Calculated properties

a-In-Ga-O (cation ratio In:Ga = 1:5), Ga atom (bonded to 4 O; 3.93 Å from the defect) at interstitial H (charge -1; as a hydroxyl; nearest metals Ga at 2.6 Å, Ga at 2.6 Å, Ga at 2.7 Å, Ga at 2.8 Å and Ga at 2.8 Å) / r²SCAN (remark: not checked against measurements; a learned potential made the glass; metals trap two of the electrons, and in HSE06 such forms are almost never as stable as charge +1; includes a lasting rearrangement of the glass; without the cell's charged background, about 0.2 eV higher per unit of positive charge; with the core hole its sign may differ) / Ga 1s binding energy shift in the initial-state approximation, relative to the Ga mean in the pristine film -0.13 eV / defect-induced initial-state shift in the Ga 1s binding energy of the same atom 0.02 eV
gas-phase reaction SnMe2F2 → SnMeF2 + Me / a collision-limit estimate on r²SCAN-D4//PBE0-D3(BJ) (remark: not checked against measurements) / upper-bound log10 k(p→∞) at 200 °C, with k in s⁻¹ -10.1 / upper-bound log10 k(p→∞) at 300 °C, with k in s⁻¹ -5.1 / upper-bound log10 k(p→∞) at 400 °C, with k in s⁻¹ -1.6
one K atom on free-standing monolayer 1H-WSe2 with a vacancy of one W and three of its Se neighbours (cut from the upper face), where it lands from above, in a periodic sheet of 77 atoms / r²SCAN+rVV10 / HOMO level, with the atom-side vacuum level as zero -4.30 eV / LUMO level, with the atom-side vacuum level as zero -3.89 eV
Mo(CO)* on N-precovered Mo(321), 10.8 N nm⁻², surface cell area 1.11 nm² / r²SCAN+rVV10//rev-vdW-DF2 (remark: the same calculation in rev-vdW-DF2 missed its lab check on clean surfaces; the surface itself rearranges; the layer has a lower arrangement that the search missed; the search may have missed a lower arrangement of the layer) / energy of formation from Mo(s), CH4(g), H2O(g) and H2(g) 0.91 eV / ΔE_ads relative to the clean surface (positive = weaker adsorption) 0.02 eV